Simulation summary

## SeY (space group Fm-3m, No. 225), with the lattice vectors of YS
GGA-PBEsol results
electronic density of states near the Fermi level (within about 0.2 eV): 0.416 states/eV per atom
average v_F: 9.733 10⁵ m/s
isotropically averaged Drude plasma energy: 7.224 eV
direction-averaged resistivity scaling figure of merit (ρ_0λ): 9.525 10⁻¹⁶ Ω m²

## AgAl₄RhRu₂ (space group R-3m, No. 166)
GGA-PBE results
electronic density of states near the Fermi level (within about 0.2 eV): 0.395 states/eV per atom